Calculated properties

AlZnON (Pca21), holes / HSE06 + SOC / Seebeck coefficient at 600 K (doping 1e+18 per cm³): 754 μV/K / Seebeck coefficient at 600 K (doping 1e+19 per cm³): 555 μV/K / Seebeck coefficient at 600 K (doping 1e+20 per cm³): 357 μV/K / Seebeck coefficient at 600 K (doping 1e+21 per cm³): 162 μV/K
La2SrS2F4 (I4/mmm), temperature: 300 K / r2SCAN meta-GGA / lattice thermal conductivity: 3.8 W/(m K) / isotopically pure lattice thermal conductivity: 3.8 W/(m K) / lattice thermal conductivity in 100 nm grains: 2.8 W/(m K) / lattice thermal diffusivity: 1.8 mm²/s / isochoric heat capacity: 2.09 MJ/(m³ K) / heat capacity weighted anharmonic linewidth percent of frequency: 4.1